Calculated properties

formula & symmetry & theory & remark & result \\
\hline
nickel containing dissolved mercury at 450 kelvin & - & DFT-r2SCAN & - & segregation free energy at grain boundaries (ΔF_seg) -0.830 eV; segregation energy at the most favourable site -1.20 eV; solute misfit volume 9.51 Å3 \\
P6_3/mmc Tc(0001)/Pnma TiSi(110) junction, coincidence cell 4 & - & r2SCAN+rVV10 & - & ideal work of separation (W_sep) 3.93 J/m^2; shortest interatomic distance across the interface 2.35 Å; work function of Tc minus that of TiSi 0.288 eV \\
P4/mmm TaRu(110)/I4/mcm BaTe2(100) junction, coincidence cell 2 & - & r2SCAN+rVV10 & this method failed a lab check: work of separation & ideal work of separation (W_sep) 2.18 J/m^2 \\
Fd-3m ScNi2(100)/Im-3m W(100) junction, coincidence cell 4 & - & r2SCAN+rVV10 & - & ideal work of separation (W_sep) 4.88 J/m^2; shortest interatomic distance across the interface 2.34 Å; work function of ScNi2 minus that of W -0.0407 eV \\
Fm-3m CaF2(110)/Immm Sr2PdO3(001) junction & - & r2SCAN+rVV10 & - & ideal work of separation (W_sep) 1.40 J/m^2; shortest interatomic distance across the interface 2.31 Å; interfacial dipole energy 0.424 eV \\
Fm-3m Au(100)/I4mm Pb2ZrTiO6(110) [perovskite (100)] junction & - & r2SCAN+rVV10 & this method failed a lab check: work of separation & ideal work of separation (W_sep) 1.05 J/m^2 \\
Pd2Si on Ga2AsP(110) & - & r2SCAN with HSE06 band edges & this method failed a lab check: a barrier's change between two contacts on one III–V crystal; this method failed a lab check: a barrier's change between two nitrides or other such compounds on Si or Ge & n-type SBH 1.20 eV; p-type SBH 0.606 eV \\
monoclinic sodium trihydrogen selenite & #14 & r2SCAN+rVV10 & - & shear modulus 16 GPa; Young's modulus of elasticity 41 GPa \\
Fm-3m CoSi2(110)/Fm-3m Cu(110) junction, coincidence cell 4 & - & r2SCAN+rVV10 & - & ideal work of separation (W_sep) 3.06 J/m^2; shortest interatomic distance across the interface 2.20 Å; work function of CoSi2 minus that of Cu 0.477 eV \\
Fm-3m Th(111) on a Pnma MoO3(100) substrate & - & r2SCAN+rVV10 with HSE06 band edges & this method failed a lab check: a barrier's change between two metals on one substrate & n-type SBH 0.118 eV; p-type SBH 3.09 eV \\
Im-3m W(110)/I4_1/amd Sn(100) junction & - & r2SCAN+rVV10 & - & ideal work of separation (W_sep) 3.23 J/m^2; shortest interatomic distance across the interface 2.81 Å; work function of W minus that of Sn 0.915 eV \\
Fm-3m Mg2Si(111)/C2/c ZrMo2O8(20-1) junction & - & r2SCAN+rVV10 & - & ideal work of separation (W_sep) 1.11 J/m^2; shortest interatomic distance across the interface 1.92 Å; interfacial dipole energy -2.27 eV \\
Fm-3m LiI(100) on I-4 ZnIn2Te4(100) & - & r2SCAN+rVV10 with HSE06 band edges & - & valence band lineup (LiI measured from ZnIn2Te4) -0.337 eV; conduction band lineup (LiI measured from ZnIn2Te4) 3.18 eV \\
P-3m1 SnS2(0001)/P-6m2 InSe(0001) junction & - & r2SCAN+rVV10 & - & ideal work of separation (W_sep) 0.219 J/m^2; shortest interatomic distance across the interface 3.56 Å; interfacial dipole energy -0.0329 eV \\
Pm-3m NbIr3(100)/Pa-3 MgSe2(100) junction & - & r2SCAN+rVV10 & - & shortest interatomic distance across the interface 2.48 Å; interfacial dipole energy -0.382 eV \\
film of Au on amorphous HfO2 & - & r2SCAN with HSE06 band edges & a learned potential made the glass; doubtful & p-type SBH 2.95 eV \\
Cu27Ag13 & P1 & DFT-r2SCAN & - & magnetic moment 0.00 μB/atom \\
P-3m1 Ho2O2Se(0001) deposited on R-3c AlF3(10-11) & - & r2SCAN+rVV10 with HSE06 band edges & 4f levels left out & valence band lineup (Ho2O2Se measured from AlF3) 5.79 eV; conduction band lineup (Ho2O2Se measured from AlF3) -1.99 eV \\
β-Ga2O3–β-(AlxGa1−x)2O3 (x = 0.375) heterointerface on β-Ga2O3(−201) & - & a dielectric-dependent hybrid + spin-orbit coupling & this method failed a lab check: barrier for holes & valence band lineup (β-Ga2O3 measured from β-Al0.75Ga1.25O3) 0.0873 eV \\
P3_221 SiO2(10-10) deposited on P4_2/mnm SnO2(100) & - & r2SCAN+rVV10 with HSE06 band edges & - & valence band lineup (SiO2 measured from SnO2) -0.368 eV; conduction band lineup (SiO2 measured from SnO2) 4.64 eV \\
P2_1/c HfO2(111) deposited on Pmn2_1 AgCu2PS4(010) & - & r2SCAN+rVV10 with HSE06 band edges & - & valence band lineup (HfO2 measured from AgCu2PS4) -2.34 eV; conduction band lineup (HfO2 measured from AgCu2PS4) 0.826 eV \\
Pm-3m NiAl(110)/Fm-3m Au(111) junction, coincidence cell 3 & - & r2SCAN+rVV10 & - & ideal work of separation (W_sep) 2.93 J/m^2; shortest interatomic distance across the interface 2.54 Å; work function of NiAl minus that of Au -0.235 eV \\
Fddd Ag2SO4(001) deposited on R-3m Ba3V2O8(0001) & - & r2SCAN+rVV10 with HSE06 band edges & - & valence band lineup (Ag2SO4 measured from Ba3V2O8) -0.629 eV; conduction band lineup (Ag2SO4 measured from Ba3V2O8) -2.81 eV \\
Pm-3m TmTl(111)/I-42d CuPN2(100) junction & - & r2SCAN+rVV10 & - & shortest interatomic distance across the interface 2.09 Å; interfacial dipole energy -2.23 eV \\